Calculations on tetrakis(tert-butoxo)hafnium adsorbed on HfO2 (amorphous, bare surface) (surface cell area 1.19 nm²) with transition-state theory on optB88-vdW//r²SCAN+rVV10 (remark: not checked against measurements; crowded by its periodic images; one patch of a glass that a learned potential made) yield an Arrhenius activation energy of molecular desorption at 250 °C of 3.55 eV, a log10 of the molecular desorption rate constant in s⁻¹ at 150 °C of -18.5, a log10 of the molecular desorption rate constant in s⁻¹ at 250 °C of -10.4, a log10 of the molecular desorption rate constant in s⁻¹ at 350 °C of -4.9 and a log10 of the molecular desorption rate constant in s⁻¹ at 450 °C of -1.0.